Within r2SCAN, a Si dangling bond (backed by two Si and one Ge) with added SH near the interface of SiO2 on Si0.5Ge0.5(001) strained to Si (0.8 Å into the Si0.5Ge0.5 from interface 2) (remark: one site in one model; shallow levels aren't counted; a lower structure may be missing; its depth differs with its charge) is found to have a charge state with the lowest formation energy at every Fermi level in the Si0.5Ge0.5 gap of 0.00 e.